DFT results

Compound; Space group; Case; Functional; Result; measured
rhombohedral CO2 (carbon dioxide); No. 167; at 1 GPa; HSE06+D3; "lattice constant a 9.734 Å; lattice constant c 12.02 Å; density 1.779 g/cm³; mean distance to the nearest neighbour 1.161 Å; shortest distance from O to its first shell of neighbours 1.161 Å; longest distance from O to its first shell of neighbours 1.161 Å"; CO2 (solid, Pa-3) at ambient pressure: density 1522 kg/m³ (213 K)
Cd2Zn5Te7; R3m; -0.5% biaxial strain in the (0001) plane; DFT (r2SCAN); "lattice constant a 4.381 Å; lattice constant c 76.28 Å; density 5.677 g/cm³; mean distance to the nearest neighbour 2.667 Å; shortest distance from Te to its first shell of neighbours 2.636 Å; longest distance from Te to its first shell of neighbours 2.822 Å"; -
cubic Ti6RhPd; No. 200; -; DFT (PBEsol); "lattice constant a 4.976 Å; density 6.690 g/cm³; mean distance to the nearest neighbour 2.553 Å"; -
LaMnSbO6; P312; -2% biaxial strain in the (0001) plane; DFT (PBEsol); "lattice constant a 5.020 Å; lattice constant c 5.297 Å; density 5.913 g/cm³; mean distance to the nearest neighbour 1.957 Å; shortest distance from Mn to its first shell of neighbours 1.888 Å; longest distance from Mn to its first shell of neighbours 1.888 Å"; -
SeO2; P212121; at 3 GPa; HSE06+D3; "lattice constant a 4.195 Å; lattice constant b 4.863 Å; lattice constant c 7.897 Å; density 4.575 g/cm³; mean distance to the nearest neighbour 1.673 Å; shortest distance from O to its first shell of neighbours 1.622 Å"; SeO2 (selenolite, tetragonal, P42/mbc) at ambient pressure: density 4.161 g/cm³ (299 K, X-ray diffraction)
orthorhombic SrSn2Te3; No. 71; -; DFT (PBEsol); "lattice constant a 4.536 Å; lattice constant b 6.399 Å; lattice constant c 13.69 Å; density 5.918 g/cm³; mean distance to the nearest neighbour 3.175 Å"; -
tetragonal SrAg6As2; No. 123; at 3 GPa; DFT (r2SCAN); "lattice constant a 4.188 Å; lattice constant c 9.929 Å; density 8.434 g/cm³; mean distance to the nearest neighbour 2.780 Å"; -
trigonal ordered VS0.8Se1.2; No. 156; -; r²SCAN+D3(BJ); "lattice constant a 3.265 Å; lattice constant c 30.16 Å; density 5.110 g/cm³; mean distance to the nearest neighbour 2.397 Å; shortest distance from Se to its first shell of neighbours 2.455 Å; longest distance from Se to its first shell of neighbours 2.478 Å"; -
trigonal TiMo3S2Te6; No. 156; at 4.5 GPa; r²SCAN+rVV10; "lattice constant a 3.413 Å; lattice constant c 26.17 Å; density 7.333 g/cm³; mean distance to the nearest neighbour 2.614 Å; shortest distance from Te to its first shell of neighbours 2.686 Å; longest distance from Te to its first shell of neighbours 2.715 Å"; -
tetragonal Rb3MnO4; No. 121; at 0.5 GPa; hybrid DFT (HSE06); "lattice constant a 6.769 Å; lattice constant c 7.270 Å; density 3.742 g/cm³; mean distance to the nearest neighbour 2.114 Å; shortest distance from Rb to its first shell of neighbours 2.733 Å; longest distance from Rb to its first shell of neighbours 3.005 Å"; -
tetragonal VMn2; No. 139; -; DFT (r2SCAN); "lattice constant a 2.827 Å; lattice constant c 8.480 Å; density 7.882 g/cm³; mean distance to the nearest neighbour 2.442 Å"; -
MoRu3Ge4; R3; -; DFT (PBEsol); "lattice constant a 6.874 Å; lattice constant c 8.405 Å; density 9.990 g/cm³; mean distance to the nearest neighbour 2.451 Å"; -
anatase titanium(IV) oxide; -; -2% biaxial strain in the (001) plane; DFT (PBEsol); "lattice constant a 3.698 Å; lattice constant c 9.881 Å; density 3.926 g/cm³; mean distance to the nearest neighbour 1.906 Å; shortest distance from Ti to its first shell of neighbours 1.906 Å; longest distance from Ti to its first shell of neighbours 2.009 Å"; unstrained TiO2 (anatase, I41/amd): a = 3.785, c = 9.513 Å (powder, diffraction database), density 3.9 g/cm³ (specific gravity)
Nb2Co4AlGa; P4/mmm; P4/mmm order with 33% unlike pairs; DFT (r2SCAN); "lattice constant a 3.919 Å; lattice constant c 6.562 Å; density 8.540 g/cm³; mean distance to the nearest neighbour 2.504 Å"; -
TiZr3S4Se4; P3m1; -1% uniaxial strain along [1-100]; HSE06+D3; "lattice constant a 7.263 Å; lattice constant c 6.119 Å; density 4.520 g/cm³; mean distance to the nearest neighbour 2.522 Å; shortest distance from S to its first shell of neighbours 2.443 Å; longest distance from S to its first shell of neighbours 2.540 Å"; -
tetragonal dichromium boride; -; at 4.5 GPa; DFT (r2SCAN); "lattice constant a 5.085 Å; lattice constant c 4.225 Å; density 6.981 g/cm³; mean distance to the nearest neighbour 2.152 Å; shortest distance from B to its first shell of neighbours 2.112 Å; longest distance from B to its first shell of neighbours 2.171 Å"; "Cr2B (CuAl2 type, I4/mcm) at ambient pressure: density 6.53 g/cm³ (theoretical (X-ray) density); Cr2B (Fe2B type, I4/mcm) at ambient pressure: a = 5.18, c = 4.31 Å"
trigonal Ga7AlSe5S3; No. 156; -; HSE06+D3; "lattice constant a 3.693 Å; lattice constant c 32.54 Å; density 4.347 g/cm³; mean distance to the nearest neighbour 2.408 Å; shortest distance from Al to its first shell of neighbours 2.425 Å; longest distance from Al to its first shell of neighbours 2.504 Å"; -
orthorhombic Ti5Ru6Al; No. 71; -; DFT (r2SCAN); "lattice constant a 4.311 Å; lattice constant b 6.115 Å; lattice constant c 12.95 Å; density 8.492 g/cm³; mean distance to the nearest neighbour 2.619 Å"; -
Hf2Ti3CN4; I4mm; -3% biaxial strain in the (110) plane; DFT (PBEsol); "lattice constant a 3.057 Å; lattice constant c 21.18 Å; density 9.547 g/cm³; mean distance to the nearest neighbour 2.057 Å; shortest distance from C to its first shell of neighbours 2.032 Å; longest distance from C to its first shell of neighbours 2.208 Å"; -
orthorhombic ordered GeSe0.25Te0.75; No. 26; -; r²SCAN+rVV10; "lattice constant a 8.250 Å; lattice constant b 4.250 Å; lattice constant c 12.00 Å; density 5.937 g/cm³; mean distance to the nearest neighbour 2.697 Å; shortest distance from Se to its first shell of neighbours 2.562 Å"; -
monoclinic TaPtSe4; No. 10; at 0.5 GPa; r²SCAN+D3(BJ); "lattice constant a 5.889 Å; lattice constant b 3.636 Å; lattice constant c 6.265 Å; density 8.565 g/cm³; mean distance to the nearest neighbour 2.545 Å; shortest distance from Ta to its first shell of neighbours 2.556 Å"; -
monoclinic ZrTi4Ir; No. 12; +1.5% biaxial strain in the (001) plane; DFT (r2SCAN); "lattice constant a 9.960 Å; lattice constant b 4.595 Å; lattice constant c 5.572 Å; density 7.473 g/cm³; mean distance to the nearest neighbour 2.667 Å; shortest distance from Zr to its first shell of neighbours 2.786 Å"; -
monoclinic BiS2 (bismuth disulfide); No. 12; -; r²SCAN+D3(BJ); "lattice constant a 15.82 Å; lattice constant b 4.018 Å; lattice constant c 11.41 Å; density 6.304 g/cm³; mean distance to the nearest neighbour 2.431 Å; β of the conventional cell 127.5 °"; -
Zn2GeO4; I-42d; -; DFT (PBEsol); "lattice constant a 7.126 Å; lattice constant c 6.628 Å; density 5.277 g/cm³; mean distance to the nearest neighbour 1.822 Å"; Zn2GeO4 (R-3): density 4.823 g/cm³